DFT results

Ba2Pd8As in Amm2; r2SCAN; average Bader charge of Ba: 1.30 e; average Bader charge of Pd: -0.31 e; average Bader charge of As: -0.10 e
orthorhombic Ba6Y3Cu9O20 in Pmmm; r2SCAN; average Bader charge of Ba: 1.55 e; average Bader charge of Y: 2.24 e; average Bader charge of Cu: 1.03 e; average Bader charge of O: -1.26 e
monoclinic Y2Sc3Sn4 in P21/c; r2SCAN; average Bader charge of Y: 1.59 e; average Bader charge of Sc: 1.45 e; average Bader charge of Sn: -1.88 e
orthorhombic TlLa2CuSe4 in Cmcm; r2SCAN+rVV10; average Bader charge of Tl: 0.63 e; average Bader charge of La: 1.81 e; average Bader charge of Cu: 0.34 e; average Bader charge of Se: -1.15 e
hexagonal Hf4InC3 in P63/mmc; r2SCAN; average Bader charge of Hf: 1.86 e; average Bader charge of In: -0.94 e; average Bader charge of C: -2.16 e
monoclinic Cs2Y2PaSe6 in C2/m; r2SCAN+rVV10; average Bader charge of Cs: 0.81 e; average Bader charge of Y: 1.97 e; average Bader charge of Pa: 2.12 e; average Bader charge of Se: -1.28 e
orthorhombic ScGe3 in Cmcm; r2SCAN; average Bader charge of Sc: 1.51 e; average Bader charge of Ge: -0.50 e
triclinic CsCaCo2Cl8 in P-1; r2SCAN+U+rVV10; average Bader charge of Cs: 0.89 e; average Bader charge of Ca: 1.61 e; average Bader charge of Co: 1.30 e; average Bader charge of Cl: -0.64 e
monoclinic Ac2MgHfO6 in P21/c; r2SCAN; average Bader charge of Mg: 1.76 e; average Bader charge of Ac: 2.26 e; average Bader charge of Hf: 2.62 e; average Bader charge of O: -1.48 e
tetragonal TiTaSn4 in I4/mcm; r2SCAN; average Bader charge of Ti: 1.14 e; average Bader charge of Ta: 0.44 e; average Bader charge of Sn: -0.39 e
monoclinic La5Pd5Zn2 in C2/m; r2SCAN; average Bader charge of La: 1.40 e; average Bader charge of Pd: -1.28 e; average Bader charge of Zn: -0.30 e
monoclinic C5H6ClNO4S2 in P21/c; r2SCAN+rVV10; average Bader charge of C: 1.04 e; average Bader charge of H: 0.13 e; average Bader charge of O: -1.19 e; average Bader charge of N: -1.33 e; average Bader charge of S: 0.17 e; average Bader charge of Cl: -0.19 e
orthorhombic La2AgSi in Amm2; r2SCAN; average Bader charge of La: 1.33 e; average Bader charge of Ag: -1.16 e; average Bader charge of Si: -1.49 e
triclinic C11H16N3O8P in P-1; r2SCAN+rVV10; average Bader charge of C: -0.05 e; average Bader charge of H: 0.13 e; average Bader charge of P: 2.83 e; average Bader charge of O: -0.68 e; average Bader charge of N: 0.33 e
monoclinic KC4O2F2 in P2/c; r2SCAN; average Bader charge of K: 0.90 e; average Bader charge of C: 0.76 e; average Bader charge of O: -1.29 e; average Bader charge of F: -0.67 e
orthorhombic Y5RuAu2 in Pbam; r2SCAN; average Bader charge of Y: 1.49 e; average Bader charge of Ru: -2.82 e; average Bader charge of Au: -2.31 e